Simulation summary

Formula, Symmetry, Case, Functional, Remark, Result
rubidium germyl (RbGeH3), "R3m, no. 160", -, QSGW, -, computed minimum vertical band gap 3.721 eV
Hf-Pd-Au compound HfPd3Au2, "Cmmm, no. 65", -, SevenNet-l3i5 (machine-learned potential), without LO-TO splitting, top zone-centre optical mode 158 1/cm
Mg-Y-Ni compound MgY2Ni2, "Immm, no. 71", at 1.5 GPa, LDA, -, "near-Fermi-level density of states (DOS, window half-width ≈ 0.2 eV) 0.741 states/eV per atom"
Zn2ScIn3O8, R-3m, -, PBEsol, -, static k value 12.8